bixbyite In2O3 [Ia-3, no. 206], (O_i + Ti_In) complex, charge 0, spin 1/2, on the In site with 6 O at a mean 2.19 Å, about C1 symmetry, nucleus: In with 6 O at 2.12 to 2.27 Å, 2.64 Å from the atom with the most spin / DD-PBE0 on HSE06 geometries (remark: this charge is never the stable one; the isotropic part lacks core polarization) / isotropic ¹¹⁵In hyperfine coupling a -64.2 MHz / axial ¹¹⁵In hyperfine coupling b (A∥ = a + 2b) 1.76 MHz
monoclinic InGaZnO4 [P2/m, no. 10], (F_i + F_i) complex, Ga and Zn ordered in rows, charge -1, spin 1/2, about Cs symmetry, nucleus: In with 6 O at 2.14 to 2.24 Å, 3.12 Å from the atom with the most spin / r2SCAN on HSE06 geometries (remark: this charge is never the stable one; the isotropic part lacks core polarization) / isotropic ¹¹⁵In hyperfine coupling a -12.6 MHz / axial ¹¹⁵In hyperfine coupling b (A∥ = a + 2b) -0.52 MHz